First-principles data

Task: estimate the r2SCAN+rVV10 result for the etch step *NH + HF(g) → F (on 1 Ti) + *NH-H (HF splitting its H-F bond; once the site has reacted with 1 HF) on clean TiN(100) slab (1.16 nm² supercell).
Answer: r(N–H) for the newly formed bond, product 1.04 angstrom

Q: What does r2SCAN+rVV10 give for the etch step (*N)SiF3 + HCl(g) → *NH + SiClF3(g) (HCl breaking the last Si-N back bond; once the site has reacted with 2 HF) on (0001) face of beta-Si3N4 carrying 6.0 OH and 6.0 NH groups per square nanometer (cell area 1.50 nm²) (remark: the reference surface relaxed to a lower form; the surface is metastable, as it has a lower form)?
A: The length of the new nitrogen–hydrogen bond in the reaction product is 1.02 angstrom.